First-principles data

## gas-phase reaction HfCpCl3 + Si(OH)(CH3)(OSiH3)2 → Hf(OSi(CH3)(OSiH3)2)Cl3 + CpH, second reactant: a molecular model of a silanol beside a methyl; surface modeled: a low-k organosilicate
transition-state theory with Eckart tunneling on PW6B95-D3(BJ)//ωB97X-D3(BJ) results
remark: not checked against measurements; another of the model's groups binds in the highest saddle, which may lie too low
log10(k∞/cm³ molecule⁻¹ s⁻¹) at 100 °C: -25.0
log10(k∞/cm³ molecule⁻¹ s⁻¹) at 200 °C: -23.6
log10(k∞/cm³ molecule⁻¹ s⁻¹) at 300 °C: -22.7
log10(k∞/cm³ molecule⁻¹ s⁻¹) at 400 °C: -22.0

## gas-phase reaction of Ti(N(CH3)2)4 with Si2H6 to form Ti(N(CH3)2)3(SiH3) and SiH3N(CH3)2
transition-state theory with Eckart tunneling on r²SCAN-D4//ωB97X-D3(BJ) results
remark: not checked against measurements; part of the path wasn't followed, so the barrier may be higher
log10(k∞/cm³ molecule⁻¹ s⁻¹) at 100 °C: -29.6
log10(k∞/cm³ molecule⁻¹ s⁻¹) at 200 °C: -26.9
log10(k∞/cm³ molecule⁻¹ s⁻¹) at 300 °C: -25.0
log10(k∞/cm³ molecule⁻¹ s⁻¹) at 400 °C: -23.6

## the gas-phase oxygen transfer Ru(tmm)(CO)2 + N2O → RuO(tmm)(CO)2 + N2, tmm: trimethylenemethane
transition-state theory with Eckart tunneling on r²SCAN-D4//ωB97X-D3(BJ) results
remark: the same calculation in ωB97M-V missed its lab check on rates; needs a change of spin, so may be far slower
log10 of the singlet-channel high-pressure limiting rate coefficient in cm³ molecule⁻¹ s⁻¹ at 100 °C: -27.5
log10 of the singlet-channel high-pressure limiting rate coefficient in cm³ molecule⁻¹ s⁻¹ at 200 °C: -24.4
log10 of the singlet-channel high-pressure limiting rate coefficient in cm³ molecule⁻¹ s⁻¹ at 300 °C: -22.3
log10 of the singlet-channel high-pressure limiting rate coefficient in cm³ molecule⁻¹ s⁻¹ at 400 °C: -20.8

## the gas-phase protolysis ZnCl2 + HCOOH → Zn(HCOO)Cl + HCl
transition-state theory with Eckart tunneling on ωB97M-V//ωB97X-D3(BJ) results
remark: this method missed its lab check on rates
log10(k∞/cm³ molecule⁻¹ s⁻¹) at 100 °C: -14.9
log10(k∞/cm³ molecule⁻¹ s⁻¹) at 200 °C: -14.5
log10(k∞/cm³ molecule⁻¹ s⁻¹) at 300 °C: -14.2
log10(k∞/cm³ molecule⁻¹ s⁻¹) at 400 °C: -14.0